2H-stacked MoTe2 (P63/mmc) in which technetium substitutes for 4.17% of the molybdenum atoms (impurity density 5.4×10²⁰ cm⁻³), bulk layered crystal, periodic array of neutral dopants, at the undoped r2SCAN+rVV10 lattice, site symmetry mm2, no spin-orbit coupling | TASK on r2SCAN+rVV10 geometries (remark: not checked against measurements; another form is close in energy, and other methods may prefer it) | Tc character at the bottom of the conduction band 7.9 % | exchange splitting of the conduction band minimum (minority minus majority spin) 0.045 eV